According to r²SCAN on HSE06 geometries, Fe on the Hf site in hafnon (hafnium silicate) (charge +1, spin 7/2, about C1 symmetry, nucleus: O with 1 Si at 1.66 Å and 1 Hf at 2.13 Å, 2.82 Å from the atom with the most spin) has a ¹⁷O quadrupolar coupling constant C_Q of -9.52 MHz and an atomic spin population (Voronoi partitioning) of 0.609 electrons.

According to LAK on r²SCAN geometries, an O atom (bonded to 3 In; 2.90 Å from the defect) at an O vacancy holding one H (charge -1; as H on metal; the missing O was bonded to 3 In and 1 Zn; nearest metals In at 1.7 Å, Zn at 1.7 Å, In at 2.1 Å, In at 2.5 Å and Ga at 3.6 Å) in InGaZnO4 in the amorphous phase (remark: such values missed their lab check; a learned potential made the glass; it may ionize in a larger cell; metals trap two of the electrons, and in HSE06 such forms are almost never as stable as charge +1) has a C_Q(¹⁷O) of 4.29 MHz.

According to DFT (r2SCAN), pristine bcc W (0 K tensile loading normal to (112), laterally clamped and unsheared, slip excluded by the minimal cell, tension-positive convention) has a normal stress σ at a strain of 33.75% of 51.6 GPa, a normal stress σ at a strain of 34.5% of 51.5 GPa, a normal stress σ at a strain of 36% of 51.4 GPa, a normal stress σ at a strain of 39% of 50.9 GPa and a normal stress σ at a strain of 42% of 50.2 GPa.

At the DFT (r2SCAN) level, Si on the Ga site adjacent to Zn on the Ga site in β-gallium oxide [No. 12] (ground-state structure at each charge state q) (remark: not checked against measurements) shows a P_min (q = 0), lowest principal value of the elastic dipole tensor P_ij (P > 0 for expansion) of -3.9 eV, a P_2 (q = 0), elastic dipole tensor eigenvalue with P_1 ≤ P_2 ≤ P_3 (positive for expansion) of -2.6 eV and a P_1 in the 0 charge state (elastic dipole principal values ordered P_1 ≥ P_2 ≥ P_3, positive for dilatation of the crystal) of -2.0 eV.

According to r²SCAN+rVV10, wurtzite-type AlN with beryllium substituted on 25% and silicon on 25% of the cation sites (0 GPa, one Al24Be12Si12N48 quasirandom supercell, spatially uniform +P to −P switching through P6_3/mmc) (remark: not checked against measurements) has an activation barrier for ferroelectric switching of 365.9 meV per formula unit, an E_reversed − E_initial (dopants fixed in place) of 1.9 meV per formula unit and a P_s = ΔP/2 along the c axis of 147.1 μC/cm2.

According to optB88-vdW//rev-vdW-DF2, the reaction Al(CH3CH(CH2)CH3)3* → Al(CH3CH(CH2)CH3)2* + CH3CH(CH2)CH3* on Al-terminated RuAl(100) precovered with 1.9 tmm per nm² (1.61 nm² cell, tmm: trimethylenemethane) (remark: the same calculation in rev-vdW-DF2 missed its lab check on clean surfaces' barriers; any barrier to entering the layer is left out) has a transition-state level on the energy profile, with the gas-phase reactant as zero of -0.39 eV.

According to DD-PBE0 on HSE06 geometries, a P-on-In antisite defect adjacent to a P-on-In antisite defect in zinc-blende indium phosphide [No. 216] (charge +1, spin 1/2, about C1 symmetry, nucleus: P with 1 P at 2.23 Å and 3 In at 2.59 to 2.64 Å, 4.1 Å from the atom with the most spin) (remark: this charge is never the stable one) has an atomic spin population (Voronoi partitioning) of 0.072 electrons.

At the r²SCAN on HSE06 geometries level, N on the O site adjacent to Zr on the La site in hexagonal lanthanum oxide [No. 164] (charge +3, spin 1/2, on the O site with 4 La at a mean 2.39 Å, about C1 symmetry, nucleus: Zr with 5 O at 2.08 to 2.17 Å and 1 N at 2.25 Å, part of the defect, 2.25 Å from the atom with the most spin) (remark: the isotropic part is numerically unsure by about 3 MHz; the isotropic part lacks core polarization; in a test radical the isotropic part was over 25% off the all-electron value) shows a ⁹¹Zr isotropic hyperfine coupling constant of 3.98 MHz.

According to ωB97M-V//ωB97X-D3(BJ), an intermediate of the gas-phase ligand exchange MoCp2Cl2 + AlCl3 → MoCpCl3 + AlCpCl2 (spin singlet, original and newly formed bonds coexisting) (remark: not checked against measurements; spin-contaminated) has a H_rel (298 K, separated reactants as zero) of 42.3 kJ mol⁻¹.

At the harmonic transition-state theory on RPBE//rev-vdW-DF2 level, the reaction Ru(CH2CHCHCH2)(PhEt)* → Ru(CH2CHCHCH2)* + PhEt* on Ru(0001) precovered with 10.1 H per nm² (1.59 nm² cell, PhEt: ethylbenzene) (remark: an adsorbate's ring lies on the surface, and has nearly left its metal; the search may have missed a lower arrangement of the layer; may be too fast, as any rise to the separated fragments isn't counted) shows a log10 k_f(200 °C) in s⁻¹ of 12.8, a log10 k_f(300 °C) in s⁻¹ of 13.0 and a log10 k_f(400 °C) in s⁻¹ of 13.1.

At the DFT (r2SCAN) level, a C-on-Si antisite defect adjacent to P on the Si site in beta-silicon carbide (3C polytype, charge +1, Cs symmetry, local vibrational mode: the 3rd highest of 6, mostly of atoms other than the defect's C and P, in a phonon gap) (remark: its lab check passed, but had no case like this) shows a ν_harm of 712 cm^-1.

According to r²SCAN with half a core hole, an O atom (neighbours Ga at 1.83 Å (which has 4 O), Ga at 1.90 Å (4 O), Zn at 2.00 Å (4 O); 2.4 Å from the defect) at an O vacancy (charge +2; the missing O was bonded to 2 Ga and 1 Zn; nearest metals Ga at 2.3 Å, Zn at 2.4 Å, Ga at 2.6 Å, Ga at 3.5 Å and Ga at 3.6 Å) in amorphous In-Ga-Zn oxide (In:Ga:Zn = 1:4:1) (1 eV broadening, energy scale calibrated to ZnO's measured peak) (remark: not checked against measurements; a learned potential made the glass) has an absolute height of the 1st of 4 peaks in the oxygen K-edge absorption spectrum of 1.09 Mb, a X-ray absorption cross-section σ at the 2nd of 4 O K-edge peaks of 1.21 Mb, an oxygen K-edge X-ray absorption cross section at peak 3 of 4 of 0.57 Mb and a σ_abs at the 4th of 4 O K-edge maxima of 0.49 Mb.

At the HSE06 ΔSCF on r²SCAN+rVV10 geometries level, a surface O atom (bonded to H and Si, and to Ni of the adsorbate; donating an H bond to O; 0.3 Å below the adsorbate-free surface's top heavy atom) beside the adsorbed product of the step O-Ni(C5H5)* + HCOOH → O-Ni(O2CH)* + CpH (earlier: NiCp2 binds at O-H and loses Cp as CpH) on (101)-oriented α-cristobalite SiO2 with a single-silanol surface concentration of 4.9 × 10¹⁴ cm⁻² (surface coverage 0.61 nm⁻²) (remark: its lab check passed, but had no case like this; the product may have lower forms) shows a binding energy E_b of the oxygen 1s level with respect to the vacuum level of the surface without adsorbates (calibrated to one measured line) of 539.40 eV and an O 1s BE shift from the substrate signal of 1.45 eV.

At the RPBE//rev-vdW-DF2 level, TaBr5 adsorbed on Si-terminated TaSi2(10-12) precovered with 6.5 Br per nm² (1.53 nm² cell) (remark: the same calculation in rev-vdW-DF2 missed its lab check on clean surfaces) shows an adsorbate binding energy (negative = attractive) of 0.42 eV.

According to harmonic transition-state theory on rev-vdW-DF2, the reaction ZrI2* + H* → ZrI* + HI* on Al-terminated D023-ZrAl3(110) (remark: this method missed its lab check on barriers; the path's real top is probably higher; only an estimate, as no saddle converged) has a log10 k_fwd (s⁻¹ per site, unit coverages) at 200 °C of -7.3, a log10 k_fwd (s⁻¹ per site, unit coverages) at 300 °C of -3.6, a log10 k_fwd (s⁻¹ per site, unit coverages) at 400 °C of -0.9 and a log10 of the site-normalized backward rate constant in s⁻¹ at unit coverages, 300 °C of 13.1.

According to LAK with a full core hole on r²SCAN geometries, an O atom (neighbours Ga at 1.88 Å (which has 4 O), In at 2.09 Å (5 O), In at 2.13 Å (5 O); 2.59 Å from the defect) at an O vacancy (charge +2; the missing O was bonded to 4 In; nearest metals In at 2.1 Å, In at 2.2 Å, In at 2.4 Å, In at 2.7 Å and In at 3.2 Å) in amorphous In-Ga-O with In:Ga = 2:1 (1 eV broadening, energies calibrated against the measured ZnO peak) (remark: such values missed their lab check; a learned potential made the glass) has an oxygen K-edge photoabsorption onset (defined by σ reaching 0.25 Mb) of 531.25 eV, a spectral centroid E_c of the oxygen K-edge absorption in the range 528 to 548 eV of 538.37 eV, a location of the 1st of 5 maxima in the O K-edge absorption cross-section of 533.7 eV, an O K-edge photoabsorption peak location (no. 2 of 5) of 535.6 eV, an energy of the 3rd of 5 absorption maxima at the oxygen K edge of 537.2 eV and a position of the 4th of 5 absorption peaks at the O K edge of 539.8 eV.